zinc-blende GaAs (space group F4̄3m), Si substituting for As (Si_{As}), q = -1, defect density 1×10²⁰ cm⁻³, without phonon-carrier scattering / PBEsol (partly with r2SCAN force constants) + T-matrix and Boltzmann transport (remark: the same calculation in r2SCAN missed its lab check on dopants that give free carriers; the defect's scattering is probably a little low) / lattice thermal conductivity at 300 K (with only the defect's force-constant change) 33.7 W/(m K)
a-InZnO_x (In:Zn = 1:3) / r2SCAN (remark: a learned potential made the glass) / mean In-O bond length 2.179 Å / mean Zn-O bond length 2.006 Å / mean coordination number of In 5.42 / mean coordination number of Zn 4.13 / mean coordination number of O 3.96
wurtzite GaN(0001) capacitor with short-circuited Ir(111) electrodes, single-domain film of 8 cation layers, abrupt interfaces, fcc-Ir coherently strained to the film / PBEsol on r2SCAN+rVV10 geometries (remark: not checked against measurements) / out-of-plane electric field in the film (negative if it opposes the polarization) 2.9 MV/cm
β-Si3N4(0001) with 6.0 NH2 and 6.0 NH per nm², reaction Hf-N-H* + BCl3 → Hf-N-BCl2* + HCl (next cycle's ligand exchange; following N-H* + HfCl4 → N-HfCl3* + HCl and then N-HfCl3* + NH3 → N-HfCl2(NH2)* + HCl and then N-HfCl2(NH2)* + NH3 → N-HfCl(NH2)2* + HCl and then N-HfCl(NH2)2* + NH3 → N-Hf(NH2)3* + HCl; the grafted Hf is bonded to one N and two NH2 of the surface), 1.50 nm² cell / RPBE//r2SCAN+rVV10 (remark: not checked against measurements) / adsorption energy before reaction (negative if bound) -1.08 eV / reaction energy (from the separated reactants to the separated products) -1.08 eV / reaction energy (from the separated reactants to the adsorbed products, before desorption) -1.28 eV / desorption energy of the gaseous product 0.20 eV
surface reaction SiH₂Cl₂_ads → SiHCl₂_ads + H_ads on single-crystal Mo(110) / harmonic transition-state theory on RPBE//rev-vdW-DF2 (remark: it probably has a faster way to split; further bonds break past the saddle) / log10 of the forward rate constant in s⁻¹ (200 °C) 12.9 / log10 of the forward rate constant in s⁻¹ (300 °C) 12.9 / log10 of the forward rate constant in s⁻¹ (400 °C) 12.9 / log10 of the backward rate constant in s⁻¹ (300 °C, per site at unit coverages) 10.4 / log10 of the reaction probability per collision from the gas (300 °C) 0.0
an O vacancy with added 2 H near the interface of amorphous HfO2 on amorphous In2O3, 0.6 Å into the amorphous In2O3 from interface 1 / HSE06 (remark: one site in one model; a lower structure may be missing; the passivant doesn't stay bonded at the defect; not checked against measurements) / binding energy (positive if bound) relative to 2 free H atoms (charge +2 before and after) 6.24 eV
Si2ON2 (space group Cmc21), Cu on Si's site, with the pure elements as reservoirs / r2SCAN with HSE06 band edges (remark: not checked against measurements) / formation energy with Fermi level in mid gap 6.79 eV / most stable charge with Fermi level in mid gap -2 e
a-SiO₂ (4.1 OH/nm²), reaction O-[C4H12NSi]* + AlMe2(OiPr) → O-AlMe(OiPr)* + [C4H12NSi]Me (AlMe2(OiPr) = isopropoxodimethylaluminium) at a full inhibitor layer of bis(dimethylamino)dimethylsilane (bound by SiMe2(NMe2)2 + H* → SiC4H12N* + C2H7N; 2.1 per nm²), A = 1.45 nm² per cell / HSE06-D3(BJ)//r2SCAN+rVV10 (remark: not checked against measurements; one patch of a glass that a learned potential made; the slab has a lower form) / transition-state energy (relative to the separated reactants) 0.69 eV / activation barrier (from the adsorbed state) 2.06 eV / reaction energy (from the separated reactants to the adsorbed products) -1.48 eV / reaction energy (from the separated reactants to the separated products) -0.25 eV
Gd-doped polar orthorhombic Hf₀.₅Zr₀.₅O₂ (Pca2₁) with Gd on 6.25% of cation sites and charge-compensating vacancies on 1.56% of O sites, (001) layer under equibiaxial strain of +3%, one Hf₁₅Zr₁₅Gd₂O₆₃ special quasi-random cell, domain-wall-free polarization reversal through the tetragonal phase / LDA (remark: not checked against measurements; the tetragonal structure is no minimum here, so the path may pass by others) / energy of the reversed state relative to the start, with the dopants left in place 16.4 meV per formula unit / spontaneous polarization (half the charge switched along c) 42.1 μC/cm²
2H-AlN, native N interstitial neighboring the H interstitial (Nᵢ–Hᵢ), charge -1, spin 1/2, about Cs symmetry, nucleus: Al with 5 N at 1.92 to 1.99 Å, 1.94 Å from the atom with the most spin, mean of 2 alike / r2SCAN on HSE06 geometries (remark: this charge is never the stable one; the isotropic part lacks core polarization) / isotropic ²⁷Al hyperfine coupling a -21.7 MHz / axial ²⁷Al hyperfine coupling b (A∥ = a + 2b) 2.21 MHz
Cu (space group Fm-3m), F-N pair (F on Cu's site and interstitial N), 108-site supercell, 2.62 Å apart, sharing no host neighbours, N beside 5 Cu / r2SCAN (remark: not checked against measurements) / binding energy (positive if they attract) 0.337 eV
ZrTi₂H₄ (space group Fd3̄m), structure optimized with r2SCAN / HSE06 (remark: its Fermi surface is small, so slight doping could change this greatly; this method found a gap on its coarse mesh, which may be false) / mean Fermi velocity 4.78 ×10⁵ m/s